the decomposition of *HCOOH to *HCO and *OH on N(CH3)2-modified Mo(110) (N(CH3)2 coverage 4.5 nm⁻²) (1.12 nm² of surface per periodic cell) was studied in harmonic transition-state theory on RPBE//rev-vdW-DF2 (remark: the layer rearranges into a higher form than its reference, and a lower one may exist; any barrier to entering the layer is left out), where its log10(reaction probability per collision from the gas) at 300 °C, site blocking by the layer ignored equals -13.8.
Within harmonic transition-state theory on RPBE//rev-vdW-DF2, the fragmentation of surface-bound SiH3N(CH3)2 into N(CH3)2 and SiH3 adsorbates on Si-terminated Mo3Si(110) after preadsorption of 17.7 × 10¹⁴ Mo atoms/cm² (1.35 nm² of surface per periodic cell) (remark: may be too fast, as any rise to the separated fragments isn't counted; further bonds break past the saddle) is found to have a log10 of the reactive sticking coefficient at 300 °C of 0.0.
Within harmonic transition-state theory on rev-vdW-DF2, N2H4* → 2 NH2* on F-precovered Ru(0001) (11.8 F/nm²) (surface cell area 1.02 nm²) (remark: this method missed its lab check on clean surfaces' barriers; any barrier to entering the layer is left out) is found to have a log10(reaction probability per collision from the gas) at 300 °C, site blocking by the layer ignored of 0.0.
Within harmonic transition-state theory on r2SCAN+rVV10//rev-vdW-DF2, the reaction Rh(EtCp)(cod)* → Rh(EtCp)* + cod* on Rh(211) precovered with 11.2 H per nm² (1.78 nm² cell, cod: 1,5-cyclooctadiene) (remark: the same calculation in rev-vdW-DF2 missed its lab check on clean surfaces' barriers; the barrier may be too high, as the path starts above the reactants' lowest state; a lower path, on which other bonds change too, may exist; DFT didn't follow the whole path; the slab's lower magnetic state isn't used; may be too fast, as any rise to the separated fragments isn't counted) is found to have a log10(reaction probability per collision from the gas) at 300 °C, site blocking by the layer ignored of 0.0.
the Si3H8* → SiH3SiH2* + SiH3* step on Si-terminated CoSi2(111) already holding 6.3 CH2CHCH2* per nm² (1.12 nm² of surface per periodic cell) was studied in harmonic transition-state theory on RPBE//rev-vdW-DF2 (remark: the surface itself rearranges; the search may have missed a lower arrangement of the layer; no saddle, and the path may rise further), where its log10(reaction probability per collision from the gas) at 300 °C, site blocking by the layer ignored equals -29.8.
the reaction WOF4* → WOF3* + F* on Si-terminated tetragonal WSi2(112) precovered with 5.6 I per nm² (1.24 nm² cell) was studied in harmonic transition-state theory on optB88-vdW//rev-vdW-DF2 (remark: the same calculation in rev-vdW-DF2 missed its lab check on clean surfaces' barriers; the layer has a lower arrangement that the search missed; the surface itself rearranges; the layer rearranges into a higher form than its reference, and a lower one may exist; may include a further rebuilding of the surface; may be too fast, as any rise to the separated fragments isn't counted), where its log10(reaction probability per collision from the gas) at 300 °C, site blocking by the layer ignored equals -8.8.
Within harmonic transition-state theory on RPBE//rev-vdW-DF2, SiH4* scission to SiH3* + H* on Si-terminated PtSi (011) (axis convention b < a < c) precovered by 17.7 Pt nm⁻² (1.58 nm² of surface per periodic cell) (remark: the saddle has no imaginary mode on a rigid slab) is found to have a log10 of the reactive sticking coefficient at 300 °C of -5.1.
Within harmonic transition-state theory on optB88-vdW//rev-vdW-DF2, the reaction SiH4* → SiH3* + H* on Ni/Si-terminated NiSi(111) precovered with 1.9 dmap per nm² (1.54 nm² cell, dmap: 1-dimethylamino-2-propoxide) (remark: the same calculation in rev-vdW-DF2 missed its lab check on clean surfaces' barriers; the layer has a lower arrangement that the search missed) is found to have a log10(reaction probability per collision from the gas) at 300 °C, site blocking by the layer ignored of -3.5.